Computed values

Calculations on CNb2Si [Pmn2_1] with PET-OMat-S (machine-learned potential) yield a ΔEf of -0.36 eV per atom.

With PET-OMat-S (machine-learned potential), we obtain for Ti4NiAu [P4/mmm] a ΔEf of -0.34 eV per atom.

Calculations on rubidium lithium zinc oxide (RbLiZn3O4) [Cm] with DFT-r2SCAN yield a ΔEf of -1.67 eV per atom.

With r²SCAN+D3(BJ)-ATM, we obtain for strontium osmium hydride (Sr2OsH6) [Fm-3m] a ΔEf of -0.71 eV per atom.